DFT results

* Hf3Zr (P-6m2): PBEsol density of states within about 0.2 eV of the Fermi level 0.881 states/eV per atom, mean Fermi velocity 3.247 10⁵ m/s, shear modulus (Hill average) 50.56 GPa, Young's modulus (Hill average) 131.5 GPa, elastic constant C11 178.2 GPa, elastic constant C12 72.37 GPa
* AgCuAl2Se4 (I-42m): r2SCAN lowest optical phonon at the zone centre (negative if imaginary) 55.36 cm⁻¹, mean lattice thermal conductivity at 300 K 2.477 W/(m K), lattice thermal conductivity across the c axis at 300 K 2.832 W/(m K), lattice thermal conductivity along the c axis at 300 K 1.767 W/(m K), mean lattice thermal conductivity at 300 K with a single isotope of each element 2.498 W/(m K)
* NaAg2ScCl6 (R-3): LDA mean electron mass 1.94 m_e
* MgGa2SnN4 (I-42m): r2SCAN volume 12.6 Å³/atom
* Ba2CrTaSO5 (I4mm): SevenNet-0 (machine-learned potential) (remark: not the ground state) lowest optical phonon at the zone centre (negative if imaginary) 74.31 cm⁻¹
* SrRhSi3 (I4mm): r²SCAN+SOC density of states within about 0.2 eV of the Fermi level 0.356 states/eV per atom
* AgInTe2 (I-42d), -2.4% biaxial strain in the (100) plane: r2SCAN lowest optical phonon at the zone centre (negative if imaginary) 25.80 cm⁻¹
* Ti6WO12 (R-3): PBEsol lowest optical phonon at the zone centre (negative if imaginary) 98.07 cm⁻¹